Simulation summary

At the DFT (PBEsol) level, BaY2FeO6 (R-3) shows a near-Fermi-level density of states (DOS, window half-width ≈ 0.2 eV) of 0.494 states/eV per atom, a spin polarisation near the Fermi level of -100 % and a maximum local spin moment of 1.746 μ_B.